Simulation summary

| Formula | Space group | System | Theory | Remark | Result |
|---|---|---|---|---|---|
| H-decorated O vacancy near the interface of amorphous HfO2 on amorphous InGaZnO4 | - | 1.1 Å into the amorphous HfO2 from interface 1 | r2SCAN | one site in one model; one charge is only metastable; the passivant doesn't stay bonded at the defect; a nearby site is lower; a lower state of another sort isn't counted; includes a wider rearrangement of the stack; its depth differs with its charge; the same calculation in HSE06 missed its lab check | +3/+2 trap level above the valence band edge of amorphous InGaZnO4 4.31 eV |
| ordered Hf0.5Zr0.5O2 | Pc, no. 7 | copper-for-hafnium substitution, net spin 4 μB at charge +1 and 3 μB at charge 0 | HISS | one charge is never the lowest (negative U); the same atoms are lower as another defect; the spin is unsure | configuration coordinate displacement ΔQ for the +1/0 transition 3.10 amu^½ Å; largest atomic displacement between the +1 and 0 charge states 0.16 Å |
| α-cristobalite SiO2(101) with 4.9 single silanols per nm² | - | reaction O-Mo(NMe2)3* → O-Mo(NMe2)(NMeCH2)* + HNMe2 (hydrogen transfer between ligands; following O-H* + Mo(NMe2)4 → O-Mo(NMe2)3* + HNMe2; the grafted Mo is bonded to one O of the surface), 1.63 nm² cell | HSE06-D3(BJ)//r2SCAN+rVV10 | not checked against measurements; a spin crossing wasn't calculated | ΔE‡ 1.68 eV; reverse barrier from the adsorbed products 1.08 eV; effective energy barrier including the desorption step (largest climb from any state to any later state) 1.68 eV |
| SrTiO3–LaScO3 perovskite superlattice with (111) orientation | - | 2 and 2 cation planes in turn, stress-free, space group P1, pseudocubic axes a ≤ b ≤ c | PBEsol | not checked against measurements; the cell is polar, so this may be a frozen ferroelectric's response; omits the quantum motion that keeps real SrTiO3 non-polar | polarization estimated from nominal ionic charges 6.0 μC/cm² |
| monoclinic hafnium dioxide | P21/c, no. 14 | interstitial titanium, net spin 0 μB at charge +2 and 1 μB at charge +1 | DD-r2SCAN | the spin is unsure; a lower electronic state was found | charge-state transition level (+1/+2) referenced to the VBM 4.61 eV; charge-state transition level (+1/+2) under the CBM 1.97 eV |
| Na atom occupying an Ta site in amorphous Ru50Ta50 | - | mean over sites | r2SCAN | not checked against measurements; a learned potential made the glass; some hops differ from the host atom's; only 1 site gave a value; sites were chosen for an easy hop of the host's atom | impurity–vacancy binding energy with a neighboring V_Ta (positive values mean attraction) 0.21 eV |
| gaseous HfI | - | name: hafnium monoiodide | B2GP-PLYP-D3(BJ)//ωB97X-D3(BJ) | not checked against measurements; spin-contaminated | adiabatic electron affinity EA_ad 0.82 eV |
| a-Al2O3 (7.2 OH/nm²) | - | reaction [C4H10O3P]* + Mo(cht)(CO)3 → [C4H10O3P]Mo(cht)(CO)2* + CO (Mo(cht)(CO)3 = tricarbonyl(cycloheptatriene)molybdenum) at a full inhibitor layer of butylphosphonic acid (bound by BuPO3H2 + OH* → PC4H10O3* + H2O; 5.4 per nm²), 1.11 nm² cell | optB88-vdW//r2SCAN+rVV10 | not checked against measurements; one patch of a glass that a learned potential made; the reference layer relaxed to a lower form; the slab has a lower form | final-state energy with products adsorbed, relative to reactants at infinite separation 1.68 eV; ΔE_r for non-interacting reactants going to non-interacting products 1.71 eV |
| adsorbate-free β-Si3N4(0001) | - | C atom (bonded to H and 2 C, and to N of the surface) of intact adsorbed RuCp2, coverage 0.67 per nm² | r2SCAN ΔSCF on r2SCAN+rVV10 geometries | its lab check passed, but had no case like this; the surface is metastable, as it has a lower form; partly dissociated, with a bond stretched by over 18% | C 1s XPS peak position on a binding-energy scale zeroed at the adsorbate-free surface's vacuum level and calibrated with one measured line 291.51 eV |
| amorphous Ga-Zn oxide (Ga:Zn = 1:2) | - | Zn atom (bonded to 4 O; 3.53 Å from the defect) at an O vacancy holding one H (charge +1; as H on metal; the missing O was bonded to 4 Zn; nearest metals Zn at 1.8 Å, Zn at 2.0 Å, Zn at 2.5 Å, Zn at 3.0 Å and Ga at 3.0 Å) | r2SCAN | not checked against measurements; a learned potential made the glass; without the cell's charged background, about 0.2 eV higher per unit of positive charge; with the core hole its sign may differ | Zn 1s binding energy shift in the initial-state approximation, relative to the Zn mean in the pristine film 0.09 eV; Zn 1s binding energy shift in the initial-state approximation, relative to the same atom without the defect -0.05 eV |
| hydrogen interstitial in low-density a-InGaZnO4 with a density of 5.24 g cm⁻³ | - | 168-atom sample no. 1, Fermi level at the conduction band minimum, against ½H2 | r2SCAN | a learned potential made the glass; the activation energy is too high, to judge by measurements | formation energy of the most stable site plus percolation barrier for migration, charge +1 0.21 eV |
| the second transition state in the aqueous oxidation of the Si-Sn bond of Si(OH)3-SnH3 (a cluster model of SiGeSn) by peracetic acid | - | 3 further explicit waters, etchant at 1 mol/L, multistep oxidation; at this point: Si-Sn breaks and H transfer | B3LYP-D4/C-PCM | - | length of the Si–Sn bond to the leaving group 3.159 Å; imaginary frequency (absolute value) 105 cm^-1 |